Simulation summary

1. monoclinic In₂VF₆ [C2/m, no. 12], spins alternating (001) planes: DFT-PBEsol density 4.453 g/cm³, mean distance to the nearest neighbour 1.988 Å
2. monoclinic Sn₂S₃Se [Pm, no. 6]: r²SCAN+D3(BJ) density 4.792 g/cm³, mean distance to the nearest neighbour 2.593 Å